{"formula": "Al5P4Sb", "sg": "I-4m2", "xc": "LC-ωPBE", "calculated energy band gap [eV]": 5.5}
{"formula": "Au3Cs3P2", "sg": "R-3m", "xc": "DFT-HSE06", "calculated energy band gap [eV]": 1.8}
{"formula": "AlSiTe3", "sg": "C2/m", "case": "same cell size and shape as InSiTe3", "xc": "r²SCAN+rVV10", "calculated smallest valence-to-conduction band gap at the same k-point [eV]": 1.503}
{"formula": "Al3Co2Ru", "sg": "P4/mmm", "xc": "DFT-r2SCAN", "formation energy [eV per atom]": -0.6}